Computed values

| compound | space group | system | functional | calculated direct band gap [eV] |
|---|---|---|---|---|
| CaSO4 | F-43m, No. 216 | +1% axial strain in the [001] direction | GW (G₀W₀@PBEsol) | 8.124 |